Computed values

[GGA-PBE] orthorhombic KScZr2O6 (Amm2): calculated minimum direct band gap = 3.665 eV